Q: What does rev-vdW-DF2//r²SCAN+rVV10 give for the reaction NH3(g) → NH2* + H* (dissociative adsorption; NH2 goes to the Ga atom and H to the N atom) at two top atoms that surface each other across a trough (bare Ga and bare N) on bare GaN(10-10) (1.32 nm² cell) (remark: r2SCAN+rVV10 missed its lab check on barriers)?
A: The ΔE‡ (from the adsorbed state) is 0.19 eV, the transition-state energy relative to the separated reactants is -1.33 eV and the reverse activation energy is 0.20 eV.

Q: What does transition-state theory on r²SCAN+rVV10 with PBEsol's prefactor give for a single Ru adatom at a B step (with a triangular microfacet) of Rh(111) (remark: this method missed its lab check on barriers; the adatom is metastable, as it's lower once it enters or rearranges the surface; the program warned about an electronic state; functionals disagree on its spin; the slab's magnetism may be an artefact)?
A: The jump rate per path over the step edge to the lower terrace at 25 °C is 17000 s⁻¹, the jump rate per path over the step edge to the lower terrace at 100 °C is 670000 s⁻¹, the jump rate per path over the step edge to the lower terrace at 250 °C is 4.5e+07 s⁻¹ and the jump rate per path over the step edge to the lower terrace at 400 °C is 4.6e+08 s⁻¹.

Q: What does r²SCAN+rVV10 give for the etch step (*O)3SiF + H2O(g) → (*O)2SiF(OH) + *OH (H2O breaking the Si-O back bond) on α-cristobalite SiO2(101) surface with a coverage of 4.9 F/nm² (1.63 nm² cell)?
A: The energy of the highest occupied state of the initial slab, referenced to vacuum is -9.39 eV, the LUMO level of the slab before the etch step (E_vac = 0) is -2.33 eV and the change in outward dipole moment per cell from the initial surface to the transition state is 0.52 e Å.

Task: estimate the ωB97M-V/SMD//B3LYP-D4 with no outer waters result for aqueous [MoO2(C4H3O6)(OH)(H2O)]²⁻ (distorted octahedral, singlet, ligand bound by 1 alcohol O and 1 carboxyl O, protonated at alcohol O; ligand, in any protonation state: L-tartrate).
Answer: Wiberg bond order from Mo to the ligand's alcohol O 0.71, WBI of the Mo–O bond to the ligand's carboxyl group 0.30, Mo–oxo Wiberg bond index 1.66, bond order between molybdenum and coordinated OH⁻ from Wiberg analysis 0.73 and Wiberg index of the molybdenum–water bond 0.14